First-principles data

compound	symmetry	system	method	remark	result
Ba3 S6 Ti2	I4/mmm	biaxially strained by -0.5% in the (001) plane	r2SCAN meta-GGA	-	magnetization M 0.14 μB per atom
TaTiMo4	P-3m1	-	DFT (PBEsol)	-	product of resistivity and electron mean free path in the ab plane 7.308 10⁻¹⁶ Ω m²; product of resistivity and electron mean free path along the c direction 7.107 10⁻¹⁶ Ω m²; ν$_H$ 0.350; longitudinal wave speed c$_L$ in a polycrystal 5.598 km s⁻¹; transverse wave speed c$_T$ in a polycrystalline solid 2.687 km s⁻¹; θ$_D$^el 359.8 K
Mn1 Te4 Zn3	P-42m	-	PBEsol+SOC	-	magnetization M 0.00 μB per atom
Al1 Cu1	P2/m	-	r2SCAN meta-GGA	-	average distance from the Cu site to its 12 nearest neighbors 2.651 Å
ordered Mo$_{0.25}$W$_{0.75}$	Immm	-	r2SCAN meta-GGA	-	average DOS within approximately ±0.2 eV of the Fermi level 0.440 states/eV per atom; Fermi-surface average of v$_F$ 7.604 10⁵ m/s
ordered MgSiP$_{0.5}$Sb$_{0.5}$As	C2	biaxially strained by +1.5% in the (001) plane	r2SCAN meta-GGA	without LO-TO splitting	highest phonon wavenumber at q = 0 (without LO–TO splitting) 434 cm^-1
Ba1 O3 Pt1	Cmcm	-	optB88-vdW	-	ΔH$_f$ -1.76 eV atom⁻¹
Ge3 Se2 Te1	P2$_1$/m	-	WC	doubtful	electron effective mass 0.23 m_e
CdGaAsSe	R3m	-	GW (G0W0 from r2SCAN)	-	calculated E$_{gap}$ 1.14 eV
Li1 Ni1 P1	P4/nmm	-	r2SCAN meta-GGA	-	product of resistivity and electron mean free path along the c direction 14.41 10⁻¹⁶ Ω m²
Ge1 Ni1 Pd1	P4/nmm	-1% strain applied along the [001] axis	rMS-RPBEl	-	cell volume per atom 13.4 A^3/atom
Al2 Pd1	Fm-3m	[110], [001] shear strain component = +6.75%	HSE06 hybrid DFT	-	average DOS within approximately ±0.2 eV of the Fermi level 0.326 states/eV per atom; Fermi-surface average of v$_F$ 12.22 10⁵ m/s; total energy per atom referenced to zero strain 11.37 meV atom⁻¹; tangential stress 3.044 GPa